Computed values

1. AlMg₂Sr₂LiN₄ (P2₁/c): r2SCAN shear modulus 71 GPa, Young's modulus 172 GPa
2. Ni₃GeSi₅ (P3m1): r2SCAN shear modulus 55 GPa, Young's modulus 146 GPa
3. Bi₂Co₄FeMn₃ (I4/mmm): r2SCAN shear modulus 53 GPa, Young's modulus 133 GPa
4. HfSrAs₂ (R-3m): r²SCAN+rVV10 shear modulus 52 GPa, Young's modulus 127 GPa
5. U₂CaSrO₈ (P2₁/m): r2SCAN shear modulus 60 GPa, Young's modulus 159 GPa
6. Ba6Pt2Se (C2/m): r²SCAN+rVV10 shear modulus 7 GPa, Young's modulus 17 GPa
7. Ga₃CdLa₄ (Cm): r2SCAN shear modulus 19 GPa, Young's modulus 50 GPa
8. Sn₃GaCuMgAs₆ (P2₁): r²SCAN+rVV10 shear modulus 23 GPa, Young's modulus 61 GPa
9. CsLiNi12Sb2O18 (P-1): r²SCAN+U shear modulus 39 GPa, Young's modulus 103 GPa
10. Co₂CaO₄ (P2/m): r²SCAN+rVV10 shear modulus 98 GPa, Young's modulus 247 GPa
11. Tl2TiO5 (C2/c): r²SCAN+rVV10 shear modulus 44 GPa, Young's modulus 120 GPa
12. GaZn₄Rh₄V (Amm2): r2SCAN shear modulus 59 GPa, Young's modulus 160 GPa
13. CrSb₂O₁₄S₂ (R-3): r2SCAN shear modulus 38 GPa, Young's modulus 80 GPa
14. GeSeS (P2₁/c): r²SCAN+rVV10 shear modulus 10 GPa, Young's modulus 24 GPa
15. CuSc23Se24S24 (P1): r2SCAN shear modulus 30 GPa
16. PtPdSe₂ (P4₂/m): r2SCAN shear modulus 31 GPa, Young's modulus 85 GPa